First-principles data

We ran hybrid DFT (HSE06) on a C_Si-F_O pair in α-quartz silica (in its lowest form at each charge) (remark: the supercell may bias an open shell's anisotropy; not checked against measurements) and found that its slope of the formation energy with tensile biaxial strain in the (001) plane (charge 0) is -1 meV/%, its slope of the formation energy with tensile strain under uniaxial stress along [100] (charge 0, minimum over orientations) is -22 meV/% and its slope of the formation energy with tensile strain under uniaxial stress along [100] (charge 0, maximum over orientations) is 23 meV/%.
We ran hybrid DFT (HSE06) on the point defect Mn_Si in sinoite (disilicon dinitride oxide) (in its lowest form at each charge) (remark: the supercell may bias an open shell's anisotropy; not checked against measurements) and found that its slope of the formation energy with tensile biaxial strain in the (001) plane (charge -1, Fermi level at the valence band top) is -185 meV/% and its slope of the formation energy with tensile strain under uniaxial stress along [100] (charge -1, Fermi level at the valence band top) is -83 meV/%.
We ran DD-r²SCAN on the point defect Oᵢ in rutile tin dioxide (in its lowest form at each charge) (remark: the supercell may bias an open shell's anisotropy; not checked against measurements) and found that its slope of the formation energy with tensile biaxial strain in the (001) plane (charge +1, Fermi level at the valence band top) is -122 meV/%, its slope of the formation energy with tensile strain under uniaxial stress along [100] (charge +1, Fermi level at the valence band top, minimum over orientations) is -26 meV/% and its slope of the formation energy with tensile strain under uniaxial stress along [100] (charge +1, Fermi level at the valence band top, maximum over orientations) is -23 meV/%.
When the point defect Rh_Si in beta-silicon nitride in P6₃/m (in its lowest form at each charge) is calculated with DFT (r2SCAN) (remark: the supercell may bias an open shell's anisotropy; not checked against measurements), the slope of the formation energy with tensile biaxial strain in the (001) plane (charge -1, Fermi level at the valence band top) is -182 meV/%, the slope of the formation energy with tensile strain under uniaxial stress along [100] (charge -1, Fermi level at the valence band top, minimum over orientations) is -166 meV/% and the slope of the formation energy with tensile strain under uniaxial stress along [100] (charge -1, Fermi level at the valence band top, maximum over orientations) is 14 meV/%.
We ran DFT (r2SCAN) on the point defect Ta_Hf in ordered Hf₀.₅Zr₀.₅O₂ in Pc (an ordered alloy, in its lowest form at each charge) (remark: the supercell may bias an open shell's anisotropy; not checked against measurements) and found that its slope of the formation energy with tensile biaxial strain in the (001) plane (charge 0) is 38 meV/% and its slope of the formation energy with tensile strain under uniaxial stress along [100] (charge 0) is 17 meV/%.
We ran hybrid DFT (HSE06) on Tc on In's site in bixbyite In2O3 in Ia-3 (in its lowest form at each charge) (remark: the supercell may bias an open shell's anisotropy; not checked against measurements) and found that its slope of the formation energy with tensile biaxial strain in the (001) plane (charge +2, Fermi level at the valence band top, minimum over orientations) is 35 meV/%, its slope of the formation energy with tensile biaxial strain in the (001) plane (charge +2, Fermi level at the valence band top, maximum over orientations) is 50 meV/%, its slope of the formation energy with tensile strain under uniaxial stress along [110] (charge +2, Fermi level at the valence band top, minimum over orientations) is 11 meV/% and its slope of the formation energy with tensile strain under uniaxial stress along [110] (charge +2, Fermi level at the valence band top, maximum over orientations) is 17 meV/%.
When a Sn_In-V_In pair in InGaZnO₄ (IGZO) in P2/m (with its cations ordered, in its lowest form at each charge) is calculated with DD-r²SCAN (remark: the supercell may bias an open shell's anisotropy; not checked against measurements), the slope of the formation energy with tensile biaxial strain in the (001) plane (charge -1, Fermi level at the valence band top) is 69 meV/% and the slope of the formation energy with tensile strain under uniaxial stress along [100] (charge -1, Fermi level at the valence band top) is 31 meV/%.
We ran DD-r²SCAN on the point defect Pb_Mg in periclase (magnesium oxide) (in its lowest form at each charge) (remark: the supercell may bias an open shell's anisotropy; not checked against measurements) and found that its slope of the formation energy with tensile biaxial strain in the (001) plane (charge +1, Fermi level at the valence band top) is -240 meV/% and its slope of the formation energy with tensile strain under uniaxial stress along [110] (charge +1, Fermi level at the valence band top) is -113 meV/%.
We ran DFT (r2SCAN) on interstitial O in monoclinic HfO2 in P21/c (in its lowest form at each charge) (remark: the supercell may bias an open shell's anisotropy; not checked against measurements) and found that its slope of the formation energy with tensile biaxial strain in the (001) plane (charge +1, Fermi level at the valence band top) is -27 meV/% and its slope of the formation energy with tensile strain under uniaxial stress along [100] (charge +1, Fermi level at the valence band top) is -24 meV/%.
We ran DFT (r2SCAN) on the point defect Al_Y in cubic yttrium oxide (in its lowest form at each charge) (remark: the supercell may bias an open shell's anisotropy; not checked against measurements) and found that its slope of the formation energy with tensile biaxial strain in the (001) plane (charge +1, Fermi level at the valence band top, minimum over orientations) is 86 meV/%, its slope of the formation energy with tensile biaxial strain in the (001) plane (charge +1, Fermi level at the valence band top, maximum over orientations) is 120 meV/%, its slope of the formation energy with tensile strain under uniaxial stress along [110] (charge +1, Fermi level at the valence band top, minimum over orientations) is 16 meV/% and its slope of the formation energy with tensile strain under uniaxial stress along [110] (charge +1, Fermi level at the valence band top, maximum over orientations) is 63 meV/%.
When the point defect Moᵢ in alpha-alumina in R3̄c (in its lowest form at each charge) is calculated with hybrid DFT (HSE06) (remark: the supercell may bias an open shell's anisotropy; not checked against measurements), the slope of the formation energy with tensile biaxial strain in the (001) plane (charge +2, Fermi level at the valence band top) is -256 meV/% and the slope of the formation energy with tensile strain under uniaxial stress along [100] (charge +2, Fermi level at the valence band top) is -90 meV/%.
When the point defect Rh_Ga in beta-gallium oxide (in its lowest form at each charge) is calculated with hybrid DFT (HSE06) (remark: the supercell may bias an open shell's anisotropy; not checked against measurements), the slope of the formation energy with tensile biaxial strain in the (001) plane (charge +1, Fermi level at the valence band top) is -18 meV/% and the slope of the formation energy with tensile strain under uniaxial stress along [100] (charge +1, Fermi level at the valence band top) is 10 meV/%.
We ran DFT (r2SCAN) on the point defect Pt_Zr in baddeleyite (zirconia) (in its lowest form at each charge) (remark: the supercell may bias an open shell's anisotropy; not checked against measurements) and found that its slope of the formation energy with tensile biaxial strain in the (001) plane (charge +1, Fermi level at the valence band top) is 136 meV/% and its slope of the formation energy with tensile strain under uniaxial stress along [100] (charge +1, Fermi level at the valence band top) is 22 meV/%.
We ran HSEsol on the point defect Mg_Al in rhombohedral lanthanum aluminate (in its lowest form at each charge) (remark: rough, as the host's stress is far from linear; the supercell may bias an open shell's anisotropy; not checked against measurements) and found that its slope of the formation energy with tensile biaxial strain in the (001) plane (charge 0) is -199 meV/%, its slope of the formation energy with tensile strain under uniaxial stress along [100] (charge 0, minimum over orientations) is -43 meV/% and its slope of the formation energy with tensile strain under uniaxial stress along [100] (charge 0, maximum over orientations) is -32 meV/%.
When the point defect Mn_Ge in rutile germanium dioxide (in its lowest form at each charge) is calculated with DFT (r2SCAN) (remark: the supercell may bias an open shell's anisotropy; not checked against measurements), the slope of the formation energy with tensile biaxial strain in the (001) plane (charge -1, Fermi level at the valence band top) is -148 meV/% and the slope of the formation energy with tensile strain under uniaxial stress along [100] (charge -1, Fermi level at the valence band top) is -39 meV/%.